{"formula": "monoclinic Ba₂ZnO₃(001) covered by hexagonal magnesium(0001), coincidence cell 2", "xc": "r2SCAN+rVV10", "remark": "this method failed a lab check: work of separation", "work per unit area to separate the interface into two free surfaces [J/m2]": 0.837}
{"formula": "Ag(111) on Ca-ended CaSnO3(010) (orthorhombic perovskite structure)", "xc": "r2SCAN+rVV10", "equilibrium interface separation d_eq [angstrom]": 2.61}
{"formula": "tetragonal silver gallium sulfide (101)/cubic zinc sulfide (110) junction", "xc": "r2SCAN+rVV10 with HSE06 band edges", "VBO (AgGaS₂ relative to ZnS) [eV]": 0.0655, "CBO (AgGaS₂ relative to ZnS) [eV]": -1.07}
{"formula": "P-4m2 InGaP2(112) [zincblende (110)] on F-43m AlP(110)", "xc": "r2SCAN+rVV10 with HSE06 band edges", "VBO (InGaP₂ relative to AlP) [eV]": 0.758, "CBO (InGaP₂ relative to AlP) [eV]": 0.273}
{"formula": "hexagonal tungsten diselenide (0001) covered by orthorhombic magnesium heptaboride (001)", "xc": "r2SCAN+rVV10", "work per unit area to separate the interface into two free surfaces [J/m2]": 0.448, "minimum atom–atom distance between film and substrate [angstrom]": 2.74, "dipole-induced potential shift at the interface [eV]": -0.215}
{"formula": "K0.5Na0.5TaO3/SrHfO3 on KTaO3(001)", "xc": "a dielectric-dependent hybrid with spin–orbit coupling", "VBO (K₀.₅Na₀.₅TaO₃ relative to SrHfO₃) [eV]": 0.232, "calculated E_g(K₀.₅Na₀.₅TaO₃) [eV]": 3.86, "calculated E_g(SrHfO₃) [eV]": 6.31}
{"formula": "palmierite-type strontium orthovanadate (011̄2) covered by monoclinic strontium metasilicate (111̄)", "xc": "r2SCAN+rVV10", "work per unit area to separate the interface into two free surfaces [J/m2]": 1.01, "minimum atom–atom distance between film and substrate [angstrom]": 2.40, "dipole-induced potential shift at the interface [eV]": 0.982}
{"formula": "tetragonal Cu₂SrS₂", "sg": "I4₁/amd", "xc": "r2SCAN meta-GGA", "volume [Å^3/atom]": 22}
{"formula": "lanthanum/cadmium sulfide (0001̄) interface", "xc": "r2SCAN with HSE06 band edges", "remark": "this method failed a lab check: a barrier's change between two contacts on one III–V crystal; this method failed a lab check: a barrier's change between two nitrides or other such compounds on Si or Ge", "barrier height Φ_Bn [eV]": -0.421, "barrier height Φ_Bp [eV]": 2.58}
{"formula": "tetragonal TiScAs", "sg": "P4/nmm", "xc": "r2SCAN meta-GGA", "compression modulus [GPa]": 114}
{"formula": "Pm-3m TmAu(110) on F-43m AlSb(110)", "xc": "r2SCAN+rVV10", "remark": "this method failed a lab check: work of separation", "work per unit area to separate the interface into two free surfaces [J/m2]": 1.69}
{"formula": "cubic rubidium selenide (110) covered by cubic nickel monoaluminide (110)", "xc": "r2SCAN+rVV10", "remark": "this method failed a lab check: work of separation", "work per unit area to separate the interface into two free surfaces [J/m2]": 0.704}
{"formula": "rock-salt lead polonide (100) covered by face-centered cubic aluminum(111)", "xc": "r2SCAN+rVV10", "remark": "this method failed a lab check: work of separation", "work per unit area to separate the interface into two free surfaces [J/m2]": 0.721}
{"formula": "lithium metasilicate (100) with a platinum(111) overlayer", "xc": "r2SCAN+rVV10", "remark": "this method failed a lab check: a work of adhesion's change between two substrates", "reversible work per unit area to separate the interface into two free surfaces [J/m2]": 0.590, "effective work of adhesion min(W_sep, 2γ_metal) [J/m2]": 0.595, "contact angle θ [deg]": 136}
{"formula": "FeSi-type RuSi", "sg": "P213", "case": "(100) surface", "xc": "r2SCAN meta-GGA", "vacuum work function [eV]": 4.6}
{"formula": "P63/mmc Hf(0001) on Pmc21 AlInN2(010) [wurtzite (10-10)]", "xc": "r2SCAN+rVV10", "minimum atom–atom distance between film and substrate [angstrom]": 2.02, "dipole-induced potential shift at the interface [eV]": 0.320}